Calculated properties

[HSE06] As2 Ca1 La2(1 0 0) surface [P4/mbm], 8.0 Å thin film (remark: doubtful: it includes the strain energy of another functional's geometry): surface formation energy = 1.28 J/m²
[PET-OMat-S (machine-learned potential)] Ag1 Bi2 Ni1(10-10) surface [P-3m1], 11.1 Å thin film: surface formation energy = 0.50 J/m²
[PBEsol] Hf1 P1 Te1(0 1 0) surface [Immm], 11.1 Å thin film: surface formation energy = 0.49 J/m²
[LDA] Sc1 Ti3(0 0 1) surface [Cmcm], 9.3 Å thin film (remark: doubtful: it includes the strain energy of another functional's geometry): surface formation energy = 1.83 J/m²